With r²SCAN, we obtain for TaNiSi2 [Cmcm] (on the lattice of ZrNiSi2) a density of states within about 0.2 eV of the Fermi level of 0.436 states/eV per atom, a shear modulus (Hill average) of 47.36 GPa, a Young's modulus (Hill average) of 125.9 GPa, a Poisson's ratio (Hill average) of 0.329, a longitudinal speed of sound in a polycrystal of 4.692 km/s and a transverse speed of sound in a polycrystal of 2.367 km/s.
With HSE, we obtain for SrPbMo2O8 (strontium lead molybdenum oxide) [I-4] a calculated smallest direct gap of 4.736 eV and a hole mass (harmonic mean over directions) of 1.943 m_e.
With GW (G0W0@PBE), we obtain for NiAs-type MgS [P63/mmc] a calculated smallest direct gap of 5.015 eV.
Calculations on intermetallic Sr4Ag3Ga [Pmm2] (at the lattice parameters of Sr4Zn3Ga) with rVV10 yield a density of states within about 0.2 eV of the Fermi level of 0.741 states/eV per atom.